First-principles data

Crystal & Symmetry & Functional & Formation enthalpy [eV/atom] \\
\hline
Pd4Pt2AlIn & I4/mmm & PBEsol & -0.52 \\
Ge$_2$BiSbSe$_5$ & Cm, monoclinic & PET-MAD-S 1.6 (machine-learned potential) & -0.23 \\
Ag$_5$Au$_3$Sn & Imm2, orthorhombic & PET-OMAD-S (machine-learned potential) & -0.05 \\
CaCu$_2$O$_3$ & Pmmn, orthorhombic & SevenNet-0 (machine-learned potential) & -1.39 \\